Simulation summary

1. GaAl5N6, (10-10)-cut slab, ~9 Å thick ({11-20} of the parent hexagonal lattice), outermost Al replaced by Sc: PBEsol ionisation energy 3.86 eV
2. ordered Ga0.25Al0.75As(010) [Cm], 8.0 Å thick film: LDA E_vac − E_CBM 4.09 eV
3. RuNi(101) [P4/mmm], 4.2 Å thick film: PBEsol electronic DOS in a window of about ±0.2 eV centered on the Fermi energy 1.453 states/eV per atom
4. L12 Fe3Pt [Pm-3m], (111) surface, 4.3 Å film: EAM (force field) surface energy 2.10 J m-2